Computed values

Crystal & Space group & Method & Result \\
\hline
tetragonal InPt$_2$ScSr & I$\bar{4}$m2 & r2SCAN & electron occupation of the 3d subshell per scandium atom 1.8; normalized first moment of the occupied Sc 3d projected density of states about E$_F$ -2.48 eV; electron occupation of the 5d subshell per platinum atom 9.1; normalized first moment of the occupied Pt 5d projected density of states about E$_F$ -3.43 eV; electron occupation of the 5s subshell per indium atom 1.3; normalized first moment of the occupied In 5s projected density of states about E$_F$ -6.06 eV \\
triclinic C$_9$H$_9$NO$_2$ & P$\bar{1}$ & r2SCAN+rVV10 & electron occupation of the 2p subshell per nitrogen atom 4.2; DOS-weighted average of E − E$_{VBM}$ over occupied N 2p states -4.92 eV \\
TlTbTe2 & R-3m & r2SCAN+rVV10 & electron occupation of the 6s subshell per thallium atom 1.9; DOS-weighted average of E − E$_{VBM}$ over occupied Tl 6s states -5.46 eV; electron occupation of the 6p subshell per thallium atom 1.0; electron occupation of the 5d subshell per terbium atom 1.9; electron occupation of the 5s subshell per tellurium atom 1.7; DOS-weighted average of E − E$_{VBM}$ over occupied Te 5s states -11.29 eV \\
hexagonal CoGa$_3$Nd$_8$ & P6$_3$mc & r2SCAN & electron occupation of the 4p subshell per gallium atom 2.3; normalized first moment of the occupied Ga 4p projected density of states about E$_F$ -1.56 eV \\